Simulation summary

PBEsol run on RhRu3 (Pm-3m) finished: calculated electronic band gap = 0.00 eV
HSE06@PBE run on BiCdS2Br(100) slab (C2/m), 19.9 Å slab finished: calculated electronic band gap = 1.68 eV
PBEsol run on WNbS4 (Pm), 2D sheet, 1 ML finished: calculated electronic band gap = 0.00 eV
vdW-DF-cx run on TiZrHfSe6 (P312), 2D sheet, 2 ML finished: calculated electronic band gap = 0.00 eV
HSE06@PBE run on monoclinic hafnia(001) slab, 7.8 Å slab finished: calculated electronic band gap = 6.10 eV; vs experiment: bulk HfO2 (monoclinic, P21/c): band gap 5.8 eV
LDA+SOC run on VGe2Sb (R3m) finished: calculated electronic band gap = 0.00 eV
HSE06+D3(BJ) run on lithium indium telluride (LiInTe2) (P3m1), (11-20) face, 4.5 Å slab finished: calculated electronic band gap = 2.96 eV; vs experiment: bulk LiInTe2 (tetragonal, I-42d): band gap 1.5 eV (direct)
WC run on Cu2Ni(111) slab (Fm-3m), 6.3 Å slab finished: calculated electronic band gap = 0.00 eV